DFT results

* the reaction Ti(CH3)Cl* → Ti(CH3)* + Cl* on N/Ti-terminated TiN(100): harmonic transition-state theory on r2SCAN+rVV10//rev-vdW-DF2 (remark: the same calculation in rev-vdW-DF2 missed its lab check on barriers) log10 of the forward rate constant in s⁻¹ (200 °C) -4.7, log10 of the forward rate constant in s⁻¹ (300 °C) -1.6, log10 of the forward rate constant in s⁻¹ (400 °C) 0.5, log10 of the backward rate constant in s⁻¹ (300 °C, per site at unit coverages) 11.2
* N2H4 + bare rutile TiO2(110) system, undissociated, 0.87 molecules/nm²: RPBE-D3//r2SCAN+rVV10 (remark: depends on the slab's thickness) adsorption energy (negative if bound) -1.67 eV
* an isolated pair of neutral Sr and Os atoms, lowest electronic state found, classical scattering by the repulsive part of the potential, by centre-of-mass energy: scalar-relativistic PBE0 (remark: not checked against measurements) momentum-transfer cross section (at 100 eV) 4.87 Å², momentum-transfer cross section (at 300 eV) 3.24 Å², momentum-transfer cross section (at 1000 eV) 1.88 Å², momentum-transfer cross section (at 3000 eV) 1.04 Å²
* gas-phase ion-pair formation e⁻ + Hf(NMe2)3(OiPr) → Hf(NMe2)3⁺ + OiPr⁻ + e⁻: PBE0-D3(BJ)//ωB97X-D3(BJ) (remark: not checked against measurements) thermochemical threshold energy at 0 K 8.78 eV
* amorphous SiO2 with 4.1 OH groups/nm², Nb atom (bonded to 5 Cl, and to O of the surface) of intact adsorbed NbCl5, surface coverage 0.69 nm⁻²: r2SCAN+rVV10 (remark: one small patch, and a learned potential made the glass; the surface is metastable, as it has a lower form) shortest bond length Nb-Cl 2.26 Å, longest bond length Nb-Cl 2.42 Å, bond length Nb-O (to the surface) 2.28 Å, height above the adsorbate-free surface's top heavy atom 2.2 Å
* a-InGaZnO4 at a low density of 5.53 g/cm³, O atom (bonded to 1 In and 3 Zn; 3.59 Å from the defect) at interstitial H (charge -1; as a hydroxyl; nearest metals Zn at 2.5 Å, Zn at 2.5 Å, Zn at 2.7 Å, Zn at 3.2 Å and Zn at 3.6 Å): HSE06 on r2SCAN geometries (remark: such values missed their lab check; a learned potential made the glass; it may ionize in a larger cell; metals trap two of the electrons, and in HSE06 such forms are almost never as stable as charge +1; includes a lasting rearrangement of the glass) quadrupole coupling C_Q of ¹⁷O -1.35 MHz
* HfI4 adsorbed at the fluorinated (-111) face of monoclinic HfO2, 18.3 F per square nanometre, coverage 0.76 per nm², reacted: split into HfI3 (on F) and I (on Hf), 1 Hf-I bond opened: RPBE-D3//r2SCAN+rVV10 (remark: not checked against measurements; the surface is metastable, as it has a lower form; other products may be lower) reactive adsorption energy from the gas (negative if exothermic) -0.75 eV
* Ni1 Sb1 Zn1 (F-43m): r²SCAN (remark: not checked against measurements) ballistic conductance per area (across the (001) plane) 0.754 ×10¹⁵ S/m², ballistic conductance per area (across the (110) plane) 0.742 ×10¹⁵ S/m², ballistic conductance per area (across the (111) plane) 0.784 ×10¹⁵ S/m², ballistic conductance per area (mean over all planes) 0.761 ×10¹⁵ S/m²
* bare Ru(0001) versus methylated amorphous SiO2 (a model of SiOCH), with 2.8 Si-CH3 and 1.4 OH per nm², initial uptake of bis(ethylcyclopentadienyl)ruthenium after the inhibitor butanoic acid (100 Pa; a layer with a one-molecule gap in each cell wherever it stays, which leaves SiOCH with none), precursor pressure of 10 Pa: transition-state theory on rev-vdW-DF2//r2SCAN+rVV10 (no better than guessing on published processes) (remark: this method missed its lab check on sticking probabilities; first steps on ideal surfaces, not a film's selectivity; one patch of a glass that a learned potential made; the limits are for a further step that takes 1 s or no time; the slab may have a lower form; this approach missed its lab check on selectivity; uptake on Ru(0001) is rough; uptake on SiOCH may be too high) lower limit of log10 of the uptake rate on Ru(0001) over that on SiOCH (150 °C) -7.8, upper limit of log10 of the uptake rate on Ru(0001) over that on SiOCH (150 °C) -4.8
* amorphous In-Ga-Zn oxide (In:Ga:Zn = 3:1:2), O atom (bonded to 2 In and 2 Zn at 1.95 to 2.21 Å), defect-free, quenched sample 6: HSE06 on r2SCAN geometries (remark: such values missed their lab check; a learned potential made the glass) quadrupole coupling C_Q of ¹⁷O 1.67 MHz
* Langmuir–Hinshelwood step AlBr(a) + H(a) → Al(a) + HBr(a) on the Al-terminated (110) face of Al3Ti: harmonic transition-state theory on rev-vdW-DF2 (remark: this method missed its lab check on barriers; only an estimate, as no saddle converged) log10 of the forward rate constant in s⁻¹ (200 °C, per site at unit coverages) -5.5, log10 of the forward rate constant in s⁻¹ (300 °C, per site at unit coverages) -2.2, log10 of the forward rate constant in s⁻¹ (400 °C, per site at unit coverages) 0.2, log10 of the backward rate constant in s⁻¹ (300 °C, per site at unit coverages) 10.8
* zinc blende Al0.75Sc0.25N with Mg on 18.8% of the cation sites and compensating vacancies on 6.25% of the N sites, stress-free, one quasi-random Al27Sc12Mg9N45 cell: LDA (remark: not checked against measurements) lattice constant a 4.545 Å
* H at the Rh(111)/β-Si3N4(0001) coincidence interface, A = 1.56 nm² per solute, coincidence lattice of 25:3 surface meshes, azimuthal rotation 30°, Si3N4 strained by 2% and 2%: RPBE (remark: the same calculation in r2SCAN missed its lab check; an idealized interface, with no sites tried inside the Si3N4) Rice-Wang change in the work of separation per solute atom (negative if embrittling) (solute on the Rh fracture surface) 0.01 eV
* dissociative electron attachment to gas-phase Si(SiH3)F2 yielding Si(SiH3)F⁻ + F: r2SCAN-D4//ωB97X-D3(BJ) (remark: not checked against measurements) thermochemical threshold energy at 0 K 4.12 eV
* amorphous Ga-Zn oxide (Ga:Zn = 1:1), Zn atom (bonded to 4 O; 3.91 Å from the defect) at an O vacancy (charge 0; the missing O was bonded to 1 Ga and 3 Zn; nearest metals Ga at 1.6 Å, Zn at 1.8 Å, Zn at 2.5 Å, Zn at 2.7 Å and Ga at 3.6 Å): r²SCAN (remark: not checked against measurements; a learned potential made the glass; with the core hole its sign may differ) initial-state Zn 1s binding-energy shift (relative to its element's mean in the defect-free film) 0.29 eV, initial-state Zn 1s binding-energy shift (relative to the same atom without the defect) 0.18 eV
* gas-phase ion-pair formation e⁻ + Si(tBu)F2 → Si(tBu)F⁺ + F⁻ + e⁻: PBE0-D3(BJ)//ωB97X-D3(BJ) (remark: not checked against measurements) thermochemical threshold energy at 0 K 9.88 eV